DFT results

monoclinic hafnium orthosilicate (C2), cell parameters taken from TiSiO<sub>4</sub>; PBEsol+U; average electron effective mass: 0.63 mₑ
tetragonal Zn<sub>3</sub>Ge<sub>2</sub> (P4/mbm); rSCAN; N(E) within ~0.2 eV of E<sub>F</sub>: 0.357 states/eV per atom
orthorhombic WMo<sub>2</sub>Si<sub>6</sub> (C222), +2% uniaxial strain parallel to [100]; PET-MAD-S 1.6 (machine-learned potential) (remark: without LO-TO splitting); highest-frequency Γ mode without LO–TO splitting: 418 1/cm
monoclinic PdNiGeSi (Pm), +4.5% equibiaxial strain in (001), other strain components zero; DFT (PBEsol); average nearest-neighbor distance ⟨d<sub>NN</sub>⟩: 2.419 angstrom; minimum first-shell coordination distance d<sub>min</sub> of Ni: 2.421 angstrom; maximum first-shell Ni–neighbour separation r<sub>max</sub>: 3.006 angstrom
orthorhombic WTiO<sub>4</sub> (Pmmm), ε<sub>biax</sub> = -1.5% in the (100) plane; r2SCAN meta-GGA; maximum first-shell W–neighbour separation r<sub>max</sub>: 2.021 angstrom; lattice strain perpendicular to the (100) planes: 1.541 %
trigonal MgSiSb<sub>2</sub> (P3m1); r2SCAN+D3(BJ); N(E) within ~0.2 eV of E<sub>F</sub>: 0.328 states/eV per atom; average Fermi velocity: 3.376 10⁵ m/s
rhombohedral Bi<sub>2</sub>RuFeO<sub>6</sub> (R3); PET-OMat-S (machine-learned potential); elastic constant C<sub>44</sub>: 36.66 GPa; ν (Hill average): 0.356; v<sub>L</sub> (polycrystal): 4.191 km/s; polycrystalline shear wave velocity: 1.981 km/s; Debye temperature derived from elastic moduli: 280.6 K
orthorhombic MoNbS<sub>4</sub> (Cmmm); r2SCAN meta-GGA; formation enthalpy: -0.8 eV atom⁻¹
Sr<sub>2</sub>CuO<sub>2</sub>I<sub>2</sub>, nanosheet, -1% in-plane biaxial strain; DFT (PBEsol) (remark: doubtful); N(E) within ~0.2 eV of E<sub>F</sub>: 0.184 states/eV per atom
rhombohedral In<sub>5</sub>GaN<sub>6</sub> (R3); SevenNet-l3i5 (machine-learned potential); lowest Γ-point phonon frequency excluding acoustic modes (imaginary reported as negative): 89.25 1/cm
trigonal Ba<sub>2</sub>SiMnS<sub>6</sub> (P-3m1); MACE-MPA-0 (machine-learned potential); formation enthalpy: -1.2 eV atom⁻¹
orthorhombic Nb<sub>2</sub>TiVO<sub>8</sub> (Cmm2); DFT (PBE) (remark: doubtful: it includes the strain energy of another functional's geometry); formation enthalpy: -2.6 eV atom⁻¹
triclinic YScIn<sub>2</sub>N<sub>4</sub> (P-1); DFT (PBE); ρ: 6.637 g/cc; average nearest-neighbor distance ⟨d<sub>NN</sub>⟩: 2.304 angstrom; length of lattice vector a: 5.799 angstrom; length of lattice vector b: 6.646 angstrom; lattice constant c: 6.649 angstrom
monoclinic ordered Ga<sub>0.75</sub>Al<sub>0.25</sub>N (Cm), ε<sub>biax</sub> = +2% in the (001) plane; PET-OMat-S (machine-learned potential); E(ε) − E(0): 9.890 meV per atom; average in-plane stress (tensile positive): 6.691 GPa
Si5Ge3Sn2 (R3m), +0.75% biaxial strain in the (0001) plane; PET-OMat-S (machine-learned potential); volume: 25 Å³ per atom
rhombohedral TaTiCN (R3m); revPBE; N(E) within ~0.2 eV of E<sub>F</sub>: 0.348 states/eV per atom; average Fermi velocity: 6.364 10⁵ m/s
SnMoTe<sub>4</sub>, nanosheet; DFT (PBE) (remark: without LO-TO splitting); highest-frequency Γ mode without LO–TO splitting: 223 1/cm
rhombohedral ordered InP<sub>0.5</sub>As<sub>0.5</sub> (R3m); HSE06 hybrid DFT; theoretical minimum vertical band gap: 0.576 eV
tetragonal SbGaN<sub>2</sub> (P-4m2); DFT (PBEsol); N(E) within ~0.2 eV of E<sub>F</sub>: 0.367 states/eV per atom; average Fermi velocity: 4.027 10⁵ m/s
La2Ag2Hf3O10 (I4/mmm); MACE-MPA-0+D3(BJ) (machine-learned potential); formation enthalpy: -3.0 eV atom⁻¹
NaLiB2O4 (I-4), -3.6% uniaxial strain along [110]; PBE+D3(BJ); E(ε) − E(0): 6.098 meV per atom; σ<sub>uniaxial</sub> (tensile > 0): -6.773 GPa
lead(II) selenide, nanosheet, +4.8% in-plane biaxial strain; optB88-vdW; theoretical E<sub>gap</sub>: 1.5 eV
Cr5AgGa3 (P63/mcm); DFT (PBE); maximum local spin moment: 2.800 Bohr magnetons
ordered InSe<sub>0.5</sub>S<sub>0.5</sub>, nanosheet; DFT (PBE) (remark: doubtful); E<sub>vac</sub> − E<sub>CBM</sub>: 4.7 eV